{"compound": "α-cristobalite SiO2(101) with 4.9 single silanols per nm²", "system": "band of the Si-O stretch of O bonded to Hf and Si (mixed with the Hf-O stretch of O bonded to Hf and Si; one mode per cell) at the reacting site after the step O-HfCl3* + H2O2 → O-HfCl2(OOH)* + HCl (earlier: HfCl4 binds at O-H and loses Cl as HCl), 1.6 nm² cell", "method": "r2SCAN+rVV10", "remark": "not checked against measurements; the product may have lower forms", "IR intensity per cell from the dynamic dipole normal to the surface [km/mol]": 350}